formula; case; functional; R_Ga–I [Å]
gaseous GaI; name: gallium monoiodide; ωB97X-D3(BJ); 2.543